DFT results

| crystal | space group | system | method | remark | work function [eV] |
|---|---|---|---|---|---|
| Mn4GaAl5 | C2/m | (100) surface, 11.8 Å film | GGA-PBEsol | - | 4.6 |
| Sc4InGaN2 | P-6m2 | (11-20) surface, 8.0 Å film | HSE | - | 2.9 |
| Mg2Ir3Sb | - | slab cut parallel to the (10-10) plane, about 8 Å thick (on the ordered crystal's own axes), with In for the outermost Mg | BEEF-vdW | - | 4.7 |
| ZrAu2Ga(110) surface | Fm-3m, No. 225 | 7.0 Å film | GGA-PBEsol | - | 4.5 |
| InSb | - | slab cut parallel to the (110) plane, about 8 Å thick, with N for the outermost Sb | HSE | doubtful: this k-mesh is coarse for a metal | 4.4 |
| Sc3NiZn2(010) surface | Cmmm, No. 65 | 6.9 Å film | optB88-vdW | - | 3.4 |
| Mn2Rh3Si(010) surface | Cmmm, No. 65 | 18.9 Å film | HSE | - | 4.6 |
| TaWMo | - | slab cut parallel to the (100) plane, about 13 Å thick, with Ti for the outermost Mo | HSE | - | 3.9 |
| Ru2IrSi3(110) surface | P4/mmm, No. 123 | 4.2 Å film | r²SCAN | - | 5.0 |
| Ti3WAl2C2 | P3m1 | (11-20) surface, 4.5 Å film | GGA-PBEsol | - | 3.8 |
| Nb4C2SiGe | P-6m2 | (11-20) surface, 8.0 Å film | HSE | - | 4.0 |
| RuIr3Co | - | slab cut parallel to the (001) plane, about 10 Å thick (on the ordered crystal's own axes), with Ni for the outermost Ir | r²SCAN | doubtful | 4.8 |
| Ti2RuRh(110) surface | Fm-3m, No. 225 | 10.8 Å film | GGA-PBEsol | - | 4.5 |
| CaZn2GaAl | - | (100) film, about 10 Å thick ({100} on the underlying tetragonal axes), with Cd for the outermost Al | HSEsol | - | 3.9 |
| Hf3Zr2CN4 | I4/mmm | (110) surface, 9.1 Å film | HSE12s | - | 2.0 |
| In4S3Se3 | Pm, No. 6 | free-standing 2D crystal, 2 layers | r2SCAN+D3(BJ) | doubtful | 4.4 |
| TaNb2Mo3(110) surface | P4/mmm, No. 123 | 4.5 Å film | GGA-PBEsol | - | 4.5 |
| HfTi2Al4(101) surface | I4/mmm, No. 139 | 16.6 Å film | HSE | - | 4.5 |
| PtPd4(110) surface | I4/m, No. 87 | 8.7 Å film | HSE12s | - | 5.0 |
| BaCo2Si2(101) surface | I4/mmm, No. 139 | 11.1 Å film | GGA-PBEsol | - | 4.1 |
| TiTaAl | - | slab cut parallel to the (10-10) plane, about 8 Å thick | r²SCAN | - | 3.9 |
| HfTi2C2N | I4mm | (110) surface, 8.8 Å film | HSE | - | 3.5 |
| Pd2Au2Ag3(100) surface | C2/m, No. 12 | 8.8 Å film | MS-B86bl | doubtful | 4.3 |
| CaPdBi | - | slab cut parallel to the (100) plane, about 11 Å thick (on the ordered crystal's own axes), with Zn for the outermost Bi | HSE | - | 3.3 |
| YZn4Ga2(110) surface | Cmmm, No. 65 | 7.7 Å film | r²SCAN | - | 4.4 |
| Mg2La8In(001) surface | C2/m, No. 12 | 22.8 Å film | HSE | - | 3.0 |
| CaHfIr(100) surface | P4/nmm, No. 129 | 9.0 Å film | HSE | - | 3.2 |
| PdCuSn2 | P-3m1 | (11-20) surface, 4.1 Å film | r2SCAN+SOC | doubtful | 4.5 |
| HfTiNbSi6(110) surface | Imm2, No. 44 | 9.1 Å film | MS-B86bl | - | 3.7 |
| MgAl2Se4 | - | Ge substituting for Al in a sheet, 1 in 8 | DFT-LDA | doubtful | 4.8 |
| LaVN2(10-10) surface | P3_121, No. 152 | 16.0 Å film | GGA-PBEsol | - | 3.3 |
| In5Te2SeS2(11-20) surface | R-3m, No. 166 | 6.2 Å film | rev-vdW-DF2 | - | 4.7 |